compound, symmetry, method, result
orthorhombic intermetallic HfAu4Ga, No. 65, r2SCAN, interband ε_2 at 3 eV 18; interband ε_2 at 5 eV 9.6
rhombohedral intermetallic SrNi2IrGa4, No. 166, r2SCAN, interband ε_2 at 0.5 eV 17; interband ε_2 at 0.75 eV 29; interband ε_2 at 1 eV 23; interband ε_2 at 1.25 eV 20; interband ε_2 at 1.5 eV 25; interband ε_2 at 2 eV 14
tetragonal intermetallic TaVCo2, No. 123, r2SCAN, absorption cross section per unit volume of a small sphere in water from 400 to 700 nm 7.9 μm²/μm³; absorption cross section per unit volume of a small sphere in water from 700 to 1350 nm 4.8 μm²/μm³
tetragonal Ca7Ni4Si13 (calcium nickel silicide), No. 83, r2SCAN, ε′(633 nm) 3.1; imaginary part of the dielectric function at 633 nm 25